Calculated properties

DFT (r2SCAN) run on AgPO₃ (Pnma) finished: mean Bader atomic volume of silver = 21.4 Å³, mean Bader atomic volume of phosphorus = 2.9 Å³, mean Bader atomic volume of oxygen = 15.0 Å³
DFT (r2SCAN) run on Zr₆SnSb₂ (P-62m) finished: mean Bader atomic volume of zirconium = 18.8 Å³, mean Bader atomic volume of tin = 29.3 Å³, mean Bader atomic volume of antimony = 32.3 Å³
r2SCAN+rVV10 run on Ni₅GeSe₂ (I4/mmm) finished: mean Bader atomic volume of nickel = 11.0 Å³, mean Bader atomic volume of germanium = 12.4 Å³, mean Bader atomic volume of selenium = 23.7 Å³
DFT (r2SCAN) run on W₂Ga₂Al₇ (C2/m) finished: mean Bader atomic volume of tungsten = 31.4 Å³, mean Bader atomic volume of gallium = 21.3 Å³, mean Bader atomic volume of aluminum = 10.1 Å³
r2SCAN+U run on Bi₂NiTiO₆ (R3) finished: mean Bader atomic volume of bismuth = 17.6 Å³, mean Bader atomic volume of nickel = 8.8 Å³, mean Bader atomic volume of titanium = 6.9 Å³, mean Bader atomic volume of oxygen = 12.3 Å³
DFT (r2SCAN) run on ScZrSi (P4/nmm) finished: mean Bader atomic volume of scandium = 12.6 Å³, mean Bader atomic volume of zirconium = 18.1 Å³, mean Bader atomic volume of silicon = 30.8 Å³
r2SCAN+rVV10 run on Rb₂AuVS₄ (Fddd) finished: mean Bader atomic volume of rubidium = 28.6 Å³, mean Bader atomic volume of gold = 24.4 Å³, mean Bader atomic volume of vanadium = 9.5 Å³, mean Bader atomic volume of sulfur = 31.2 Å³
r2SCAN+rVV10 run on C4H6CuN3 (I-42d) finished: mean Bader atomic volume of copper = 17.2 Å³, mean Bader atomic volume of carbon = 8.0 Å³, mean Bader atomic volume of nitrogen = 12.5 Å³, mean Bader atomic volume of hydrogen = 5.9 Å³
DFT (r2SCAN) run on Sr₂Pt₆SbAs (Pmmn) finished: mean Bader atomic volume of strontium = 18.0 Å³, mean Bader atomic volume of platinum = 23.1 Å³, mean Bader atomic volume of antimony = 20.9 Å³, mean Bader atomic volume of arsenic = 16.9 Å³
DFT (r2SCAN) run on Ti₈C₅O₃ (R-3m) finished: mean Bader atomic volume of titanium = 8.0 Å³, mean Bader atomic volume of carbon = 12.5 Å³, mean Bader atomic volume of oxygen = 11.1 Å³
r2SCAN+rVV10 run on Sr₄La₂Bi₃O₂ (I4/mmm) finished: mean Bader atomic volume of strontium = 19.6 Å³, mean Bader atomic volume of lanthanum = 26.6 Å³, mean Bader atomic volume of bismuth = 54.6 Å³, mean Bader atomic volume of oxygen = 17.3 Å³
DFT (r2SCAN) run on YCu5Au7 (Imm2) finished: mean Bader atomic volume of yttrium = 14.6 Å³, mean Bader atomic volume of copper = 11.5 Å³, mean Bader atomic volume of gold = 19.7 Å³
DFT (r2SCAN) run on Zr₂CoCuSn₂ (P3m1) finished: mean Bader atomic volume of zirconium = 15.4 Å³, mean Bader atomic volume of cobalt = 16.8 Å³, mean Bader atomic volume of copper = 16.5 Å³, mean Bader atomic volume of tin = 24.0 Å³
r2SCAN+rVV10 run on Ag₄GeTe₄ (Cmcm) finished: mean Bader atomic volume of silver = 22.7 Å³, mean Bader atomic volume of germanium = 21.4 Å³, mean Bader atomic volume of tellurium = 35.6 Å³
DFT (r2SCAN) run on La3Rh2Zn9 (Immm) finished: mean Bader atomic volume of lanthanum = 22.2 Å³, mean Bader atomic volume of rhodium = 20.5 Å³, mean Bader atomic volume of zinc = 17.3 Å³
r2SCAN+U run on K₂PuW₃O₁₂ (R-3m) finished: mean Bader atomic volume of potassium = 23.9 Å³, mean Bader atomic volume of plutonium = 16.2 Å³, mean Bader atomic volume of tungsten = 8.5 Å³, mean Bader atomic volume of oxygen = 16.0 Å³